anatase TiO2, Ge dopant on a Ti site, charge +1, spin 1/2, about Cs symmetry, nucleus: Ti with 6 O at 1.87 to 2.30 Å, 2.3 Å from the atom with the most spin by r2SCAN on HSE06 geometries (remark: in a test radical the isotropic part was over 25% off the all-electron value) -> ⁴⁷Ti isotropic hyperfine coupling constant 2.14 MHz, anisotropic HFCC b(⁴⁷Ti) in A∥ = A_iso + 2b 0.08 MHz